Crystal & Symmetry & Theory & Average interband contribution to Im(ε) in the 800–2500 nm range \\
\hline
GaAgCa$_{4}$ & No. 123 & r²SCAN & 25 \\